First-principles data

When Cu4Sn (space group P4/nbm) is calculated with WC (remark: doubtful: it includes the strain energy of another functional's geometry), the energy of formation is 0.11 eV per atom.

When Pd5Sn (space group C2/m) is calculated with MS1 (remark: doubtful: it includes the strain energy of another functional's geometry), the energy of formation is -0.38 eV per atom.

When a two-dimensional crystal of ordered In0.5Ga0.5Se (space group C2/m) (1 layer) is calculated with r2SCAN+D3(BJ), the energy of formation is -0.60 eV per atom.

When Mn3CuO4 (space group Fmmm) is calculated with rMS-RPBEl (remark: doubtful: it includes the strain energy of another functional's geometry), the energy of formation is -1.18 eV per atom.